DFT results

Calculations on Si substituting for Al in hexagonal Hf₂PdAl₃ intermetallic (P6₃/mmc) (1/18 substitution) with r2SCAN+rVV10 yield an energy of substitution of -0.15 eV.